First-principles data

Compound & Case & Method & Remark & Zn 2p3/2 core-level binding energy (CLBE, from the surface's pre-adsorption vacuum level, aligned to one measured peak) [eV] \\
\hline
hydroxylated (0001) surface of wurtzite ZnO with 5.6 bridging OH groups per nm² & surface Zn atom (bonded to 4 O; 1.3 Å below the adsorbate-free surface's top heavy atom) beside intact adsorbed SiMe3(NMe2), coverage = 0.92/nm2 & HSE06 ΔSCF on r²SCAN+rVV10 geometries & its lab check passed, but had no case like this; the slab has an unscreened polarization field; the slab's own field lowers the top's lines by roughly 0.2 eV against the substrate's; its calibration, in a metal, may not carry over; a bond of the surface opens & 1024.39 \\